First-principles data

compound, space group, experiment, theory, calculated energy gap [eV]
Sc7CBr12, R3, -, HSE06, 0.55
Zn3Rh4Mo, "P4/mmm, #123", -, r2SCAN, 0.00
FrOH·H2O, "Cmc21, #36", -, r2SCAN, 4.50
Ca4Li3CsBr12, "Im-3, #204", -, HSE06, 5.79
HfU3Rb2O12, "R-3m, #166", -, HSE06, 3.72
Mg3As2 (magnesium arsenide), "Ia-3, #206", band gap 2.6 eV (cubic), HSE06, 2.05
C6H12O6, P-1, -, r²SCAN+rVV10, 5.78
YCa3, "P-6m2, #187", -, r2SCAN, 0.00
ZnHf4N2S, P-6m2, -, r2SCAN, 0.00
InScO3, "R-3, #148", -, HSE06, 4.88
Bi6PdRh, "C2/m, #12", -, r²SCAN+rVV10, 0.00
BeAu2, "I4/mmm, #139", -, HSE06, 0.00
Li2CaPaF8, I-4, -, HSE06, 3.36
Sn2ScRbF8, "P-1, #2", -, r2SCAN, 3.42
MnBaCsS4, "P21/m, #11", -, HSE06, 1.30
Ga3Ni2La2, "C2/m, #12", -, r2SCAN, 0.00
VTiI6, "P-31m, #162", -, r²SCAN+U+rVV10, 0.91
KFrTe4, "P4/mmm, #123", -, r²SCAN+rVV10, 0.00
ZrInKCl6, "P-31c, #163", -, r²SCAN+rVV10, 2.42
SnScBa, "P4/nmm, #129", -, r2SCAN, 0.00
PbBi2Fe2TiO9, Cmm2, -, r²SCAN+U, 2.39
Mn3V2Nb, "P4/mmm, #123", -, r2SCAN, 0.00
FeCuCa2O3Se, "P4/nmm, #129", -, HSE06, 2.19
In3Cu3O8, "P21/c, #14", -, HSE06, 2.04
NbTa2Se4, "C2/m, #12", -, HSE06, 0.00
ThCe3Rb4S8, "R-3m, #166", -, HSE06, 0.00
PuMgCuSe3, "P21/m, #11", -, r2SCAN, 0.23
Pt3Pd12Mn, "P4/mmm, #123", -, r2SCAN, 0.00
NbFe2Sr3O9, "P-3m1, #164", -, HSE06, 0.00
Nb2Li2SeS3, "P3m1, #156", -, HSE06, 1.09
AgCs5O2Te, "P4/mmm, #123", -, HSE06, 2.26
In8Pd3Ba3, "Immm, #71", -, r2SCAN, 0.00